Ca4 Cl5 F3 [#215] was studied in WC (remark: doubtful), where its hole mass (harmonic mean over directions) equals 0.996 m_e.

Within GGA-PBE, Al1 As2 In2 P1 [#156] is found to have a hole mass (harmonic mean over directions) of 0.085 m_e, a shear modulus (Hill average) of 31.86 GPa, a Young's modulus (Hill average) of 80.92 GPa, an elastic constant C11 of 106.8 GPa and an elastic constant C12 of 37.34 GPa.

Within LDA, ordered Cd₀.₅Zn₀.₅MoO₄ [#3] (remark: doubtful) is found to have a hole mass (harmonic mean over directions) of 1.634 m_e.

Within PBE+D3(BJ), a 2D sheet of S2 Se4 Sn3 [#2] (2-layer-thick film) (remark: doubtful) is found to have a hole mass (harmonic mean over directions) of 0.401 m_e.